First-principles data

Within HSE06 hybrid DFT, the vacancy–germanium complex (v_O–Ge_Y) in bixbyite yttrium sesquioxide (charge 0, spin 1/2, on the Y site with 6 O at a mean 2.28 Å, about C1 symmetry, nucleus: Y with 5 O at 2.21 to 2.30 Å, 3.79 Å from the atom with the most spin) (remark: this charge is never the stable one; the isotropic part lacks core polarization) is found to have a smallest-magnitude principal value of the ⁸⁹Y hyperfine tensor of -48.9 MHz, an yttrium-89 principal hyperfine coupling of intermediate magnitude of -50.0 MHz and a ⁸⁹Y principal hyperfine coupling constant (largest in magnitude) of -64.2 MHz. The reaction La(PF3)* + PF3(g) → La(PF3)2* at a top La atom (originally bonded to 8 Cl) on LaCl₃ surface with (101̄0) orientation (simulation cell with a 1.96 nm² cross-section parallel to the surface) was studied in r²SCAN+rVV10 (remark: not checked against measurements; a state may be metastable), where its ΔE_uptake of the ligand equals 0.62 eV. Within ωB97M-V/SMD//B3LYP-D4, the aqueous oxidation of the Si-Si bond of Si(OH)3-SiH(SiH3)2 (a cluster model of silicon) by peracetic acid (3 further explicit waters, etchant at 1 mol/L, multistep oxidation) (remark: this method missed its lab check) is found to have a Gibbs free energy of the reactant complex relative to the separated reactants at 25 °C of 11.5 kJ/mol, a Gibbs free energy difference ΔG at 25 °C of transition state 1 (Si-O formation accompanied by H transfer) with respect to the sum of the isolated reactants of 65.7 kJ/mol, a Gibbs energy change from the separated reactants to the first intermediate (adduct) at 25 °C of 60.6 kJ/mol, a G_rel of intermediate 2 (adduct, 25 °C, reference: reactants at infinite separation) of 43.0 kJ/mol, a Gibbs energy of the third transition state relative to the separated reactants (Si-O forming, Si-Si breaking, O-O breaking and H transfer, 25 °C) of 68.3 kJ/mol and a free energy of the product complex with respect to the isolated reactants at 25 °C of -517.9 kJ/mol. Within PBEsol on HSE06 geometries, the nitrogen–fluorine complex (N_O–F_O) in monoclinic zirconium(IV) oxide (space group P2₁/c) (charge +1, spin 1/2, on the O site with 3 Zr at a mean 2.09 Å and the O site with 3 Zr at a mean 2.09 Å, about C1 symmetry, nucleus: N with 3 Zr at 2.13 to 2.20 Å, part of the defect and with the most spin) (remark: this charge is never the stable one) is found to have an a_iso(¹⁴N) of 13.1 MHz, a dipolar hyperfine coupling T of ¹⁴N (A∥ = A_iso + 2T) of 32.4 MHz, a ¹⁴N nuclear quadrupole coupling constant of 5.97 MHz and a ∫(ρ↑ − ρ↓) dV over the atom's Voronoi cell of 0.765 electrons. H_i close to the Si(001)–HfO₂ boundary (0.2 Å into the Si from interface 1, the upper (001) face of Si against HfO2, bonded to 1 O at charge +1, bonded to 2 Hf at charge -1) was studied in HSE06 hybrid DFT (remark: one site in one model; one charge is only metastable; its depth differs with its charge; this method missed its lab check; includes rebonding), where its configuration coordinate displacement ΔQ for the +1/-1 transition equals 12.4 amu^½ Å. the aqueous oxidation of the Si-H bond of SiH-H on an edge of a ten-atom cage cut from silicon and capped with H, as on a (100) face (a cluster model of silicon) by ClO⁻ (1 M etchant, +3 explicit H2O, multi-step oxidation) was studied in ωB97M-V/C-PCM//B3LYP-D4 (remark: this method missed its lab check; only the oxidant's O transfer was searched, and its Cl transfer may be much faster), where its Gibbs free energy of activation ΔG‡ at 25 °C for the greatest climb from the reactants or any previously reached minimum equals 88.8 kJ/mol and its log10 of the Eyring rate constant per bond (s⁻¹) at 25 °C and 1 M etchant equals -2.8. Within r²SCAN+rVV10, the band of the antisymmetric Si-C stretch of CH3 bonded to Si (mixed with the rock of CH3 bonded to Si; 2 modes per cell) at the reacting site after the step O-H* + SiMe3(NMe2) → O-SiMe3* + HNMe2 on hydroxylated wurtzite ZnO(0001) (5.6 bridging OH/nm²) (cell covering 1.1 square nanometres) (remark: the slab has an unscreened polarization field; the product may have lower forms) is found to have a mean length of the bonds involved in the stretch of 1.879 Å, a Cartesian interatomic force constant along the bond of 14.0 eV/Å² and a relative weight of the specified vibration in the band of 57 %. Within LAK on r²SCAN geometries, an O atom (of a hydroxyl; neighbours Zn at 2.07 Å (which has 4 O), Zn at 2.07 Å (4 O), In at 2.45 Å (4 O); H at 0.971 Å; 0.97 Å from the defect) at interstitial H (charge -1; as a hydroxyl; nearest metals Zn at 2.4 Å, Zn at 2.4 Å, Ga at 2.8 Å, In at 2.9 Å and Ga at 3.0 Å) in amorphous In-Ga-Zn oxide (In:Ga:Zn = 2:1:1) (remark: such values missed their lab check; a learned potential made the glass; it may ionize in a larger cell; metals trap two of the electrons, and in HSE06 such forms are almost never as stable as charge +1) is found to have a C_Q(¹⁷O) of -6.35 MHz and a quadrupolar asymmetry of 0.73. Within RPBE//rev-vdW-DF2, the reaction HCl* → Cl* + H* on Si-terminated Mo3Si(110) precovered with 11.8 N per nm² (1.35 nm² cell) (remark: not checked against measurements; the surface itself rearranges; the layer rearranges into a lower form than its reference; an adsorbed state may be short-lived; the layer rearranges into a higher form than its reference, and a lower one may exist; the layer has a lower arrangement that the search missed; may include a further rebuilding of the surface) is found to have a reaction energy E_rxn, non-interacting separate adsorbates of -2.55 eV. Within harmonic transition-state theory on optB88-vdW//rev-vdW-DF2, the reaction Co(acac)2* → Co(acac)* + acac* on Si-terminated CoSi2(111) precovered with 2.7 acac per nm² (1.49 nm² cell, acac: acetylacetonate) (remark: the same calculation in rev-vdW-DF2 missed its lab check on clean surfaces' barriers; the barrier may be far too high, as the path may not begin at the reactant's lowest pose; the layer rearranges into a higher form than its reference, and a lower one may exist; the search may have missed a lower arrangement of the layer; may be too fast, as any rise to the separated fragments isn't counted) is found to have a log10(reaction probability per collision from the gas) at 300 °C, site blocking by the layer ignored of -13.4. Si on Al's site next to Zn on Al's site in wurtzite AlN (space group P63mc) (in its lowest form at each charge) was studied in DD-r²SCAN (remark: not checked against measurements), where its lowest eigenvalue of the elastic dipole tensor in charge state 0 (positive for lattice expansion) equals -0.8 eV, its middle principal value of the elastic dipole tensor Pij at q = 0 (positive = expands the crystal) equals 0.5 eV and its maximum eigenvalue of the elastic dipole tensor Pij for q = 0 (positive = expansive) equals 0.8 eV. Within B2GP-PLYP-D3(BJ)//ωB97X-D3(BJ), gaseous SbH2(OtBu) (name: (tert-butoxo)dihydridoantimony) (remark: not checked against measurements) is found to have an IE_v of 9.32 eV, an electron affinity E(optimized neutral) − E(optimized anion) of 0.02 eV and a vertical electron detachment energy of the anion of 1.50 eV. One impact of a neutral 25 eV H atom on structurally rearranged model of a-Si₃N₄ with F and NH species (normal incidence at 0 K, aimed 0.1 Å off the highest Si, the path missing an F 0.6 Å above the top by 0.69 Å and an Si 0.8 Å below the top by 0.10 Å, z measured downward from the host's highest atom, negative above it) was studied in r²SCAN molecular dynamics (remark: one trajectory, not a mean; a learned potential made the glass), where its distance between the projectile and the closest atom at time 0.1 fs equals 2.86 Å, its distance between the projectile and the closest atom at time 1 fs equals 2.25 Å, its distance between the projectile and the closest atom at time 2 fs equals 1.67 Å, its distance between the projectile and the closest atom at time 2.9 fs equals 1.13 Å, its distance between the projectile and the closest atom at time 3.9 fs equals 0.78 Å and its distance between the projectile and the closest atom at time 4.9 fs equals 0.99 Å. Within DFT (PBEsol), Sb randomly substituted for Mo in molybdenum (Mo) (space group Im3̄m) (concentration of 12.0 per 100 host sites) is found to have a mass density of 10.4 g/cc and a (V − V_perfect)/V_perfect at equal number of lattice sites (uncertainty ≥ 0.5 pp) of 3.6 %. The recoil ejection of In from the surface of bare InAs(110) (kick along the outward normal to the In atom, which has 3 In-As bonds to the surface and lies 0.72 Å below the highest atom, 1.57 nm² cell at 0 K) was studied in r2SCAN meta-GGA, where its ⟨d(In-As)⟩ to the surface before the kick equals 2.61 Å, its q_Bader of the kicked In (before the kick) equals 0.71 e and its average Bader charge on the bonded As neighbours prior to recoil equals -0.71 e. gaseous SnMeI3 (name: triiodo(methyl)tin) was studied in binary-encounter-Bethe (BEB) theory on G0W0 levels//ωB97X-D3(BJ) (remark: not checked against measurements), where its electron-impact ionisation rate coefficient for Maxwellian electrons at kT = 2 eV equals 1.2e-15 m³/s, its electron-impact ionisation rate coefficient for Maxwellian electrons at kT = 3 eV equals 8.8e-15 m³/s, its electron-impact ionisation rate coefficient for Maxwellian electrons at kT = 5 eV equals 4.9e-14 m³/s and its electron-impact ionisation rate coefficient for Maxwellian electrons at kT = 10 eV equals 2.1e-13 m³/s. the reaction SiBr2* → SiBr* + Br* on Sc/Si-terminated ScSi(010) (axes c < a < b) was studied in harmonic transition-state theory on rev-vdW-DF2 (remark: this method missed its lab check on barriers; no saddle was found on the path), where its base-10 logarithm of the forward reaction rate constant in s⁻¹ at 200 °C equals 13.0, its base-10 logarithm of the forward reaction rate constant in s⁻¹ at 300 °C equals 13.1, its base-10 logarithm of the forward reaction rate constant in s⁻¹ at 400 °C equals 13.1 and its log10 of the reactive sticking coefficient at 300 °C equals 0.0. Within r²SCAN+rVV10, the band of the wag of CH2 bonded to C and N (mixed with the umbrella of CH3 bonded to C; 4 modes per cell) at the reacting site after the step O-H* + Hf(NEt2)4 → O-Hf(NEt2)3* + HNEt2 on α-cristobalite SiO2(101) with 4.9 single silanols per nm² (1.6 nm² cell) (remark: the product may have lower forms) is found to have a relative weight of the specified vibration in the band of 55 %. Within G0W0@ωB97X-D3(BJ)//ωB97X-D3(BJ), gaseous PH2(NEt2) (name: (diethylamino)phosphine) (remark: not checked against measurements) is found to have an ionization energy of occupied level 13, counted from the highest, degenerate levels grouped of 20.8 eV, an ionization energy of occupied level 14, counted from the highest, degenerate levels grouped of 20.9 eV, an ionization energy of occupied level 15, counted from the highest, degenerate levels grouped of 23.3 eV, an ionization energy of occupied level 16, counted from the highest, degenerate levels grouped of 24.5 eV and an ionization energy of occupied level 17, counted from the highest, degenerate levels grouped of 28.1 eV. Within r²SCAN+rVV10//rev-vdW-DF2, the splitting of surface-bound CH₃CHCH₂ into surface-bound CH₃CHCH and one hydrogen adatom on the silicon/titanium-terminated (131) face of C54 TiSi₂ (a-axis shortest, c-axis longest) (remark: not checked against measurements) is found to have a reaction energy E_rxn, non-interacting separate adsorbates of -0.04 eV. Within r2SCAN meta-GGA, a Zn atom (bonded to 4 O; to 5 O without the defect; 2.85 Å from the defect) at interstitial H (charge -1; as a hydroxyl; nearest metals Zn at 2.5 Å, In at 2.6 Å, Zn at 2.9 Å, In at 2.9 Å and Zn at 3.4 Å) in amorphous multicomponent oxide with In, Ga and Zn cations in a mole ratio of 1:1:4 (remark: such values missed their lab check; a learned potential made the glass; metals trap two of the electrons, and in HSE06 such forms are almost never as stable as charge +1; includes a lasting rearrangement of the glass) is found to have a ⁶⁷Zn quadrupole coupling constant (C_Q) of -32.8 MHz and a quadrupolar asymmetry of 0.55. Within CCSD(T)//ωB97X-D3(BJ), the gas-phase dissociation GeMe3(NMe2) → GeMe2(NMe2) + CH3 (remark: not checked against measurements) is found to have a BDE(0 K) of 3.34 eV. A surface Ga atom (bonded to 3 As, and to N of the adsorbate; 0.2 Å below the adsorbate-free surface's top heavy atom) beside the adsorbed product of the step N2H4 → NHNH2* + H* (N2H4 dissociates at a bond to H) on bare GaAs(110) (coverage 0.74 per nm²) was studied in HSE06 ΔSCF on r²SCAN+rVV10 geometries (remark: its lab check passed, but had no case like this; its calibration, in a metal, may not carry over; the product may have lower forms), where its Ga 2p3/2 BE (vs. E_vac of the adsorbate-free surface, one-point calibration to experiment) equals 1121.79 eV. Within rev-vdW-DF2 with HSE06 band edges, lead on the aluminum site (Pb_Al) in Al₄Sb₃As (space group P4̄3m) (ordered alloy, chemical potentials referenced to the elemental phases) (remark: not checked against measurements) is found to have a defect formation energy with EF halfway between the VBM and CBM of 1.46 eV and a most stable charge state with the Fermi level at midgap of 1 e. Within ωB97X-D3(BJ), the reactant complex of the gas-phase abstraction Pt(CH3)2(cod) + NH2 → Pt(cyclo[CH2CH2CHCHCH2CHCHCH])(CH3)2 + NH3 (doublet; cod: 1,5-cyclooctadiene) is found to have a ΔS(298 K, 1 bar) relative to separated reactants of -141.9 J/(mol K), a r_Pt–N (extra reactant–reactant bond) of 2.23 Å, a MBO of the extra Pt–N bond between the two reactants of 0.71, a Hirshfeld group charge Q of the atoms originating from the first reactant of 0.18 e and a net spin population (α − β) on the first reactant moiety of 0.56. the protolytic elimination of HCl from WCl₂I₃ + HI to form WClI₄ in the gas phase was studied in ωB97X-D3(BJ), where its d(W-Cl) for the reacting bond of reactant 1 equals 2.30 Å, its W–Cl Mayer bond order in the first reactant (reacting bond) equals 1.11, its Hirshfeld atomic charge on tungsten in reactant 1 equals 0.34 e, its H–I bond length (reacting bond, second reactant) equals 1.61 Å and its Mayer bond order (MBO) of the reactive H–I bond in the second reactant equals 0.99. Within r²SCAN+rVV10 with HSE06 band edges, tungsten on the magnesium site (W_Mg) in CdMg₃Te₄ (space group P4̄3m) (ordered phase of the alloy) (remark: spin-orbit coupling matters here, and is left out; less sure for a partly filled d or f shell; the host's gap may be too narrow) is found to have a (+1/+2) thermodynamic transition level above the valence band edge of 1.06 eV, a (+1/+2) thermodynamic transition level below the conduction band edge of 1.69 eV, a (-1/+1) thermodynamic transition level above the valence band edge of 2.09 eV and a (-1/+1) thermodynamic transition level below the conduction band edge of 0.66 eV. the gas-phase abstraction Ru(CH3)Cp(CO)2 + NH2 → Ru(CH2)Cp(CO)2 + NH3 was studied in ωB97M-V//ωB97X-D3(BJ), where its Eckart κ(T) for the highest transition state at T = 100 °C equals 4.9, its Eckart κ(T) for the highest transition state at T = 200 °C equals 2.8, its Eckart κ(T) for the highest transition state at T = 300 °C equals 2 and its Eckart κ(T) for the highest transition state at T = 400 °C equals 1.7. Within r2SCAN meta-GGA, an O atom (bonded to 2 In and 1 Ga; to 3 In and 1 Ga without the defect; 2.95 Å from the defect) at an O vacancy (charge +2; the missing O was bonded to 1 In and 2 Ga; nearest metals Ga at 2.6 Å, In at 2.7 Å, In at 2.9 Å, Ga at 2.9 Å and Ga at 3.5 Å) in amorphous oxide of In and Ga in the atomic ratio 2:1 (remark: such values missed their lab check; a learned potential made the glass; includes a lasting rearrangement of the glass) is found to have a C_Q(¹⁷O) of 5.10 MHz and a quadrupolar asymmetry of 0.81. Within DD-RSH-CAM, molybdenum on the gallium site (Mo_Ga) in AlGaSb₂ (space group P4̄m2) (ordered phase of the alloy) (remark: spin-orbit coupling matters here, and is left out; less sure for a partly filled d or f shell) is found to have a (0/+1) thermodynamic transition level above the valence band edge of 0.44 eV, a (0/+1) thermodynamic transition level below the conduction band edge of 0.72 eV, a (-1/0) thermodynamic transition level above the valence band edge of 0.84 eV and a (-1/0) thermodynamic transition level below the conduction band edge of 0.32 eV. Within HSE06 on r²SCAN geometries, an In atom (bonded to 6 O at 2.07 to 2.62 Å) in amorphous multicomponent oxide with In, Ga and Zn cations in a mole ratio of 3:2:1 (undefected host, quenched structure no. 3) (remark: such values missed their lab check, which had only other elements; a learned potential made the glass) is found to have a ¹¹⁵In quadrupolar coupling constant C_Q of 219 MHz. Within PBE0-D3(BJ)/SMD//B3LYP-D4 with 12 explicit outer waters, the aqueous complexation reaction [Ir(H₂O)₆]3+ + C₆H₅N₃ = [Ir(C₆H₅N₃)(H₂O)₅]3+ + H₂O (ligand, in any protonation state: benzotriazole) (remark: the same calculation in ωB97M-V/SMD missed its lab check; the method's mean absolute error on like measurements is 3.3 log units) is found to have a lg K for complex formation at 25 °C of 10.1.